Computed values

| crystal | space group | method | change in cohesive energy on going from DFT to diffusion QMC [eV per atom] |
|---|---|---|---|
| TeBr | C2/m | diffusion Monte Carlo on cohesion (with LDA's fixed nodes, against r²SCAN+rVV10) | -0.18 |
| magnesium orthosilicate | Cmc2$_{1}$ | diffusion Monte Carlo on cohesion (with LDA's fixed nodes, against r²SCAN) | -0.03 |
| 2H-SiC | P63mc | diffusion Monte Carlo on cohesion (with LDA's fixed nodes, against r²SCAN+rVV10) | -0.10 |
| Li$_{2}$BaSiS$_{4}$ | I-42m | diffusion Monte Carlo on cohesion (with LDA's fixed nodes, against r²SCAN) | 0.05 |
| Al$_{2}$CS | R-3m | diffusion Monte Carlo on cohesion (with LDA's fixed nodes, against r²SCAN) | -0.02 |
| silicon monoselenide | Cmc2$_{1}$ | diffusion Monte Carlo on cohesion (with LDA's fixed nodes, against r²SCAN) | 0.06 |
| C$_{6}$H$_{2}$N$_{2}$TeBr$_{2}$ | P2$_{1}$/c | diffusion Monte Carlo on cohesion (with LDA's fixed nodes, against r²SCAN) | 0.01 |
| cesium calcium phosphate | P2$_{1}$/m | diffusion Monte Carlo on cohesion (with LDA's fixed nodes, against r²SCAN) | -0.06 |
| Al$_{2}$Si$_{2}$O$_{7}$ | C2/c | diffusion Monte Carlo on cohesion (with LDA's fixed nodes, against r²SCAN) | 0.01 |
| K$_{6}$MgTe$_{4}$ | P6$_{3}$mc | diffusion Monte Carlo on cohesion (with LDA's fixed nodes, against r²SCAN+rVV10) | -0.04 |
| Ba$_{2}$P$_{2}$TeO$_{9}$ | P-1 | diffusion Monte Carlo on cohesion (with LDA's fixed nodes, against r²SCAN+rVV10) | -0.26 |
| diantimony pentoxide | C2/c | diffusion Monte Carlo on cohesion (with LDA's fixed nodes, against r²SCAN+rVV10) | -0.07 |
| wurtzite AlN | P63mc | diffusion Monte Carlo on cohesion (with LDA's fixed nodes, against r²SCAN) | -0.01 |
| Al$_{2}$SiTe | Pna2$_{1}$ | diffusion Monte Carlo on cohesion (with LDA's fixed nodes, against r²SCAN) | 0.00 |
| cubic BZO | Pm-3m | diffusion Monte Carlo on cohesion (with LDA's fixed nodes, against r²SCAN) | 0.08 |
| tetragonal silicon disulfide | - | diffusion Monte Carlo on cohesion (with LDA's fixed nodes, against r²SCAN) | -0.02 |
| cubic Y2O3 | Ia-3 | diffusion Monte Carlo on cohesion (with LDA's fixed nodes, against r²SCAN) | 0.12 |
| SrCaAl$_{2}$Si$_{2}$N$_{6}$ | P1 | diffusion Monte Carlo on cohesion (with LDA's fixed nodes, against r²SCAN) | -0.06 |
| yttrium pentaborate | P2$_{1}$/c | diffusion Monte Carlo on cohesion (with LDA's fixed nodes, against r²SCAN) | -0.07 |
| CaAl2Si2-type BaMg2As2 | P-3m1 | diffusion Monte Carlo on cohesion (with LDA's fixed nodes, against r²SCAN) | -0.14 |
| CaZrN2 | R-3m | diffusion Monte Carlo on cohesion (with LDA's fixed nodes, against r²SCAN) | 0.06 |
| Ca$_{2}$Mg(CO$_{3}$)$_{3}$ | P31c | diffusion Monte Carlo on cohesion (with LDA's fixed nodes, against r²SCAN) | -0.10 |
| wurtzite-derived Mg2SbN3 | Cmc21 | diffusion Monte Carlo on cohesion (with LDA's fixed nodes, against r²SCAN) | 0.05 |
| cubic BaF2 | Fm-3m | diffusion Monte Carlo on cohesion (with LDA's fixed nodes, against r²SCAN+rVV10) | -0.16 |